r²SCAN run on Cd3ZnS3Se (Pmm2) finished: electron effective mass = 0.14 m_e
HSE run on Cs2SeF4Cl2 (I4/m), (101) surface, 11.6 Å film finished: electron affinity = 2.68 eV
r²SCAN run on Mg2LaPd (Cmcm) finished: lattice constant a = 4.364 Å, lattice constant b = 10.47 Å, lattice constant c = 8.326 Å, density = 5.132 g/cm³, mean distance to the nearest neighbour = 2.845 Å, mean distance from Pd to its 9 nearest neighbours = 2.912 Å
rVV10 run on HfZr2TaSe8 (#10), neutral v_Zr center (site 2 of 2), 24-atom host supercell, chemical potentials taken from the elemental phases finished: formation energy = 6.23 eV
HISS run on TaVGe (#62) finished: calculated band gap = 0.00 eV
BEEF-vdW run on LaPd6Si4 (#187) finished: density of states within about 0.4 eV of the Fermi level = 0.458 states/eV per atom
r²SCAN run on TaNbW2Co8 (#156), neutral v_Co center (site 2 of 4), 36-atom host supercell, chemical potentials taken from the elemental phases (remark: doubtful: the cells may be in different spin or electronic states, so their differences needn't come from the stated change) finished: formation energy = -1.53 eV
GGA-PBEsol run on FrZnI3(0 1 0) slab (#36), 14.7-Å-thick slab finished: ionization potential = 5.86 eV
SevenNet-l3i5 (machine-learned potential) run on Zr2Pd2AlSb (I-42d), (110) surface, 11.0 Å film finished: surface energy = 1.31 J/m2
DFT-LDA run on WMo8 (#139), neutral W_Mo center (next to 8 Mo), in the tungsten-rich limit, using a cell of 27 atoms (remark: doubtful: it includes the strain energy of another functional's geometry) finished: formation energy = -0.01 eV
PET-OMAD-S (machine-learned potential) run on Sc2SiSe(0 0 1) slab (#63), 3.7-Å-thick slab finished: surface energy = 1.27 J/m2
r²SCAN run on B4PAs2Sb(11-20) slab (#160), 3.4-Å-thick slab finished: ionization potential = 5.58 eV
r²SCAN run on Y5PtS4(1 0 0) slab (#139), 7.8-Å-thick slab finished: calculated band gap = 0.00 eV
HSEsol run on ordered Cs0.4Li0.6At(0 1 0) slab (#12), 7.2-Å-thick slab finished: calculated smallest direct gap = 3.627 eV
BLYP run on NbWPtAl3 (#160) (remark: doubtful: it includes the strain energy of another functional's geometry) finished: energy of mixing from W2PtAl3 and Nb2PtAl3 in the R-3m structure = -31.50 meV/atom
EAM (force field) run on Fe2Pd3Au (#123) finished: volume = 14.1 Å³/atom